First-principles data

magnesium cobalt nickel nitride MgCoNi₂N in P4/mmm, neutral N monovacancy, supercell of 30 atoms by PBEsol -> DOS near EF (about ±0.4 eV) 0.766 states/eV per atom, degree of spin polarisation around EF -14.92 %, net spin magnetisation per cell 6.562 Bohr magnetons, highest spin magnetic moment among all atomic sites 1.062 Bohr magnetons
BaAuCu intermetallic in P6̄m2, Cd substituting for Au, sublattice concentration 1/8 by HISS (remark: doubtful) -> DOS near EF (about ±0.4 eV) 0.356 states/eV per atom
Cu3Au-type TiPt₃, Cd substituting for Ti, sublattice concentration 1/8 by r2SCAN+SOC (remark: doubtful) -> DOS near EF (about ±0.4 eV) 0.397 states/eV per atom
Mg9LaRh3 in P-1, neutral Rh-on-Mg antisite (next to 8 Mg and 2 Rh), 26-atom cell by HSE06 -> DOS near EF (about ±0.4 eV) 0.476 states/eV per atom
Sn₂Mo₂S₇Te in Cm by r2SCAN-L -> DOS near EF (about ±0.4 eV) 0.413 states/eV per atom
hafnium tantalum selenide HfTaSe₄ in P3̄m1, neutral Ta-on-Hf antisite defect, supercell of 36 atoms by mBEEF -> DOS near EF (about ±0.4 eV) 0.398 states/eV per atom
V₂Al₃ intermetallic in Cmcm by TM -> DOS near EF (about ±0.4 eV) 0.835 states/eV per atom
strontium magnesium iridium antimonide Sr₂MgIr₃Sb₄ in C222, Pd substituting for Ir (4-fold site), sublattice concentration 1/9 by r2SCAN+rVV10 -> DOS near EF (about ±0.4 eV) 0.433 states/eV per atom